Calculated properties

clean (001)-oriented monoclinic HfO₂ surface, surface Hf atom (bonded to 4 O, and to 2 O of the adsorbate; 0.8 Å below the adsorbate-free surface's top heavy atom) beside intact adsorbed Mo(CO)6, coverage 0.95 per nm²
functional: r2SCAN ΔSCF on r2SCAN+rVV10 geometries
remark: its lab check passed, but had no case like this; the surface is metastable, as it has a lower form; its calibration, in a metal, may not carry over; a bond of the surface opens; less sure, as electrons probably drifted into a level that the hole pulls down; less sure for a transition metal in a compound
core-level Hf 4f7/2 binding energy (from the vacuum level of the adsorbate-free surface, calibrated to one measured line): 22.26 eV

clean In₀.₅Ga₀.₅As(110) surface, Hf atom (bonded to 4 Cl, and to As of the surface) of intact adsorbed HfCl4, coverage 0.69 per nm²
functional: PBEsol ΔSCF on r2SCAN+rVV10 geometries
remark: its lab check passed, but had no case like this; the alloy is an ordered stand-in; its calibration, in a metal, may not carry over; less sure, as electrons probably drifted into a level that the hole pulls down; less sure for a transition metal in a compound
core-level Hf 4f7/2 binding energy (from the vacuum level of the adsorbate-free surface, calibrated to one measured line): 21.45 eV